tetragonal ZnSb2O6 (#136); r²SCAN; high-frequency dielectric constant ε∞ 4.21; lattice contribution to the static dielectric constant 7.50; n 2.05; birefringence 0.082; sub-gap reflectivity R 0.119; electronic polarizability volume 12.6 Å³ per formula unit
tetragonal NbTaScO6 (#102); HSE06; high-frequency dielectric constant ε∞ 5.00; n 2.24; birefringence 0.121; sub-gap reflectivity R 0.146; electronic polarizability volume 14.6 Å³ per formula unit
monoclinic CrPSe3S (#12); r2SCAN+rVV10 and PBEsol+U; high-frequency dielectric constant ε∞ 10.2; lattice contribution to the static dielectric constant 1.64; n 3.19; birefringence 1.018; sub-gap reflectivity R 0.273; electronic polarizability volume 24.8 Å³ per formula unit
Ba4Mn3HfO12 (R-3m); r2SCAN+U and HSE06; high-frequency dielectric constant ε∞ 4.84; lattice contribution to the static dielectric constant 16.7; n 2.20; birefringence 0.210; sub-gap reflectivity R 0.141; electronic polarizability volume 35.8 Å³ per formula unit
rhombohedral SnSc2MgO6 (#146); HSE06; high-frequency dielectric constant ε∞ 3.76; n 1.94; birefringence 0.048; sub-gap reflectivity R 0.102; electronic polarizability volume 13.1 Å³ per formula unit
Na(N2H4)2(BH4) (Cc); HSE06; high-frequency dielectric constant ε∞ 2.30; n 1.52; birefringence 0.018; sub-gap reflectivity R 0.042; electronic polarizability volume 10.8 Å³ per formula unit
triclinic Na2H4Te2O7 (#2); HSE06; high-frequency dielectric constant ε∞ 2.84; n 1.69; birefringence 0.275; sub-gap reflectivity R 0.065; electronic polarizability volume 17.7 Å³ per formula unit
half-Heusler BiPdSc; HSE06; high-frequency dielectric constant ε∞ 20.5; n 4.53; birefringence 0.000; sub-gap reflectivity R 0.407; electronic polarizability volume 14.0 Å³ per formula unit
orthorhombic InLiSe2 (#33); r2SCAN and r2SCAN+rVV10; high-frequency dielectric constant ε∞ 5.31; lattice contribution to the static dielectric constant 2.78; n 2.30; birefringence 0.044; sub-gap reflectivity R 0.156; electronic polarizability volume 14.6 Å³ per formula unit [experiment: refractive index = 2.6035 (single crystal, at 500 nm, greatest principal value, as-grown crystal, n_Z)]
triclinic AlGa3O6 (#2); HSE06; high-frequency dielectric constant ε∞ 3.42; n 1.85; birefringence 0.030; sub-gap reflectivity R 0.089; electronic polarizability volume 10.8 Å³ per formula unit
Sr2CoO3Cl (P21/m); r2SCAN+U and HSE06; high-frequency dielectric constant ε∞ 4.24; lattice contribution to the static dielectric constant 10.7; n 2.06; birefringence 0.168; sub-gap reflectivity R 0.120; electronic polarizability volume 13.6 Å³ per formula unit
Zn2VO3(PO4) (Cm); HSE06; high-frequency dielectric constant ε∞ 3.69; n 1.92; birefringence 0.033; sub-gap reflectivity R 0.099; electronic polarizability volume 14.1 Å³ per formula unit
orthorhombic AlOCl (#59); HSE06; high-frequency dielectric constant ε∞ 2.91; n 1.71; birefringence 0.127; sub-gap reflectivity R 0.068; electronic polarizability volume 4.11 Å³ per formula unit
Hf2(AsO4)2(SO4) (Cc); HSE06; high-frequency dielectric constant ε∞ 2.66; n 1.63; birefringence 0.024; sub-gap reflectivity R 0.058; electronic polarizability volume 23.5 Å³ per formula unit
tetragonal GaLa5Se8 (#82); HSE06; high-frequency dielectric constant ε∞ 8.63; n 2.94; birefringence 0.046; sub-gap reflectivity R 0.242; electronic polarizability volume 63.8 Å³ per formula unit
tetragonal Ag4SeS (#99); HSE06; high-frequency dielectric constant ε∞ 6.86; n 2.62; birefringence 0.235; sub-gap reflectivity R 0.200; electronic polarizability volume 22.3 Å³ per formula unit
orthorhombic Er2SiO4S (#64); r²SCAN; high-frequency dielectric constant ε∞ 4.10; lattice contribution to the static dielectric constant 8.82; n 2.03; birefringence 0.077; sub-gap reflectivity R 0.115; electronic polarizability volume 13.5 Å³ per formula unit
monoclinic MnMg5Se6 (#12); r2SCAN and PBEsol+U; high-frequency dielectric constant ε∞ 7.08; lattice contribution to the static dielectric constant 12.4; n 2.66; birefringence 0.002; sub-gap reflectivity R 0.206; electronic polarizability volume 39.2 Å³ per formula unit
monoclinic Sr3Li4Si2N6 (#12); r²SCAN; high-frequency dielectric constant ε∞ 4.68; lattice contribution to the static dielectric constant 16.2; n 2.16; birefringence 0.098; sub-gap reflectivity R 0.135; electronic polarizability volume 24.0 Å³ per formula unit
magnetoplumbite-type Al12CaO19; HSE06; high-frequency dielectric constant ε∞ 3.04; n 1.74; birefringence 0.004; sub-gap reflectivity R 0.073; electronic polarizability volume 28.2 Å³ per formula unit [experiment: refractive index = 1.7 (single crystal, approximate, 1-2% Nd)]
half-Heusler RuVSb; r²SCAN; high-frequency dielectric constant ε∞ 26.7; lattice contribution to the static dielectric constant 21.9; n 5.17; birefringence 0.000; sub-gap reflectivity R 0.457; electronic polarizability volume 11.6 Å³ per formula unit
cubic ZrP2O7 (#205); HSE06; high-frequency dielectric constant ε∞ 2.61; n 1.62; birefringence 0.000; sub-gap reflectivity R 0.055; electronic polarizability volume 12.7 Å³ per formula unit
tetragonal Ba2GeTe2F2 (#115); r2SCAN and r2SCAN+rVV10; high-frequency dielectric constant ε∞ 6.47; lattice contribution to the static dielectric constant 9.76; n 2.54; birefringence 0.446; sub-gap reflectivity R 0.190; electronic polarizability volume 31.1 Å³ per formula unit
rhombohedral LaSrON (#160); HSE06; high-frequency dielectric constant ε∞ 5.04; n 2.24; birefringence 0.166; sub-gap reflectivity R 0.147; electronic polarizability volume 9.94 Å³ per formula unit
trigonal SrGeRuO6 (#163); HSE06; high-frequency dielectric constant ε∞ 4.84; n 2.20; birefringence 0.505; sub-gap reflectivity R 0.141; electronic polarizability volume 16.0 Å³ per formula unit
triclinic GaPOS3 (#1); r²SCAN; high-frequency dielectric constant ε∞ 4.41; lattice contribution to the static dielectric constant 2.72; n 2.10; birefringence 0.270; sub-gap reflectivity R 0.126; electronic polarizability volume 16.1 Å³ per formula unit
TlAgV2O6 (C2/c); r²SCAN; high-frequency dielectric constant ε∞ 4.62; lattice contribution to the static dielectric constant 6.41; n 2.15; birefringence 0.139; sub-gap reflectivity R 0.133; electronic polarizability volume 20.3 Å³ per formula unit
monoclinic Re2La3O10 (#12); r2SCAN and HSE06; high-frequency dielectric constant ε∞ 5.53; lattice contribution to the static dielectric constant 18.9; n 2.35; birefringence 0.472; sub-gap reflectivity R 0.163; electronic polarizability volume 28.8 Å³ per formula unit
trigonal Zn5SeS4 (#156); r²SCAN; high-frequency dielectric constant ε∞ 5.57; lattice contribution to the static dielectric constant 3.06; n 2.36; birefringence 0.020; sub-gap reflectivity R 0.164; electronic polarizability volume 29.1 Å³ per formula unit
Ca2B2O5 (P21/c); HSE06; high-frequency dielectric constant ε∞ 2.70; n 1.64; birefringence 0.094; sub-gap reflectivity R 0.059; electronic polarizability volume 9.20 Å³ per formula unit
Ba2Zn7F18 (P-1); r²SCAN; high-frequency dielectric constant ε∞ 2.44; lattice contribution to the static dielectric constant 7.11; n 1.56; birefringence 0.016; sub-gap reflectivity R 0.048; electronic polarizability volume 26.4 Å³ per formula unit
monoclinic Ba2Zn2P2O11Te (#14); HSE06; high-frequency dielectric constant ε∞ 2.95; n 1.72; birefringence 0.037; sub-gap reflectivity R 0.070; electronic polarizability volume 25.1 Å³ per formula unit